Calculated properties

r2SCAN+rVV10 run on otherwise H-saturated Si(001)(2×1), reaction AsH2* + H* → AsH* + H2(g) (elimination from an adsorbed fragment; the group's H leaves with the other site's H) at the two atoms of one dimer (Ge-AsH2 and Ge-H), cell cross-section 2.36 nm² parallel to the surface (remark: its electronic state is in doubt; the path's product lies well above the lowest) finished: ZPE contribution to the reaction energy, taken to the separated products = -0.17 eV
r2SCAN+rVV10 run on amorphous Si3N4 with 4.3 F and 4.3 NH per nm², etch step (*N)2SiF2 + HF(g) + HF(g) → (*N)SiF3 + *NH + HF(g) (HF breaking the Si-N back bond, with a second HF as the proton's relay; once the site has reacted with 1 HF), at the Si that starts bonded to F at 1.58, F at 1.58, N at 1.72 and N at 1.74 Å, whose 1.72 Å bond breaks, 1.16 nm² cell (remark: its edge-sharing tetrahedra may be unusually reactive; one patch of a glass that a learned potential made; one site of one small amorphous model; the surface is metastable, as it has a lower form) finished: change in zero-point energy from isolated reactants to isolated products = 0.12 eV
r2SCAN+rVV10 run on Re(0001) with 1.0×10¹⁴ Br/cm² on its terrace, etch step *ReBr + *Br → ReBr2(g) (the Re is an adatom, and takes Br from the terrace), simulation cell with a 1.05 nm² cross-section parallel to the surface (remark: the open-shell product is less sure) finished: ΔE_ZPE for the reaction to the separated products = -0.03 eV
r2SCAN+rVV10 run on otherwise H-saturated Si(001)(2×1), reaction BH3(g) → BH2* + H* (dissociative adsorption) at neighbouring atoms of two dimers in one row (bare Si and bare Si), cell cross-section 2.36 nm² parallel to the surface finished: ZPE correction to the reaction energy, separated reactants → product = 0.08 eV
r2SCAN+rVV10 run on bare Mo(110) surface, reaction RuO4 → RuO3* + O* (dissociative adsorption), cell cross-section 1.12 nm² parallel to the surface (remark: other bonds change too) finished: ZPE correction to the reaction energy, separated reactants → product = -0.03 eV
r2SCAN+rVV10 run on TiO2 in non-crystalline form, reaction Ti-O + HF → Ti-F + H-O of one molecule with one Ti-O bond, one bond chosen as representative, 1.95 Å long, coordination 6 O at the attacked Ti and 3 Ti at the leaving O, angles to the bond at that O 107° and 135° (remark: a learned potential made the glass; other bonds change too; the molecule splits at another bond first; the attacked bond doesn't fully break) finished: ZPE correction to the reaction energy (from the gas-phase molecule and pristine glass) = 0.13 eV
r2SCAN+rVV10 run on hydroxylated MgO(111) (bridging OH coverage 13.1 nm⁻²), reaction OH* + EtSH → SEt* + H2O (surface group's replacement), cell cross-section 0.91 nm² parallel to the surface (remark: the product isn't quite the equation's) finished: zero-point correction to ΔE_rxn, from the separated reactants to the separated products = -0.02 eV
r2SCAN+rVV10 run on hydrogenated amorphous silicon carbide (a-SiC:H, 42 at.% H, Si40C44H60 cell), reaction Si-H + NH3 → Si-NH2 + H2 of one molecule with one Si-H bond, for a single site chosen for its low-energy product, bond length 1.5 Å, the Si under attack bound to 1 H and 3 C and the departing H to 1 Si (remark: the glass is a bond-switching model) finished: zero-point energy correction to the energy of reaction (from the gas-phase molecule and the empty glass, with the by-product released as free gas) = -0.14 eV
r2SCAN+rVV10 run on ZrO2 in non-crystalline form, reaction Zr-O + H2O → Zr-OH + H-O of one molecule with one Zr-O bond, single reaction site picked for a low TS: breaking bond 2.01 Å, first shell of attacked Zr 7 O, first shell of leaving O 2 Zr, angle at leaving atom 150° (remark: a learned potential made the glass; other bonds change too; the molecule falls apart with next to no barrier; the attacked bond doesn't fully break) finished: ZPE correction to the reaction energy (from the gas-phase molecule and pristine glass) = 0.12 eV
r2SCAN+rVV10 run on hydrogenated amorphous silicon, with 10% H (modelled as H12Si108), reaction Si-H + H2 → Si-H + H2 of one molecule with one Si-H bond, at one 1.49 Å bond picked for a low transition state, with the attacked Si bonded to 2 H and 2 Si, and the leaving H to 1 Si (remark: a learned potential made the glass; some cells of the glass have a lower form; an exchange, so it measures only a rearrangement of the glass) finished: zero-point energy correction to the energy of reaction (from the gas-phase molecule and the empty glass, with the by-product released as free gas) = 0.00 eV
r2SCAN+rVV10 run on hydroxylated m-HfO2(001) with 7.6 bridging OH groups per nm², reaction O-H* + Hf(NEtMe)4 → O-Hf(NEtMe)3* + HNEtMe (first ligand exchange), cell cross-section 1.06 nm² parallel to the surface finished: zero-point correction to ΔE_rxn, from the separated reactants to the separated products = 0.02 eV
r2SCAN+rVV10 run on SnO2 in non-crystalline form, reaction Sn-O + HF → Sn-F + H-O of one molecule with one Sn-O bond, one bond chosen as representative, 2.02 Å long, coordination 6 O at the attacked Sn and 3 Sn at the leaving O, angles to the bond at that O 123° and 139° (remark: a learned potential made the glass; other bonds change too; the molecule splits at another bond first; the attacked bond doesn't fully break) finished: ZPE correction to the reaction energy (from the gas-phase molecule and pristine glass) = 0.12 eV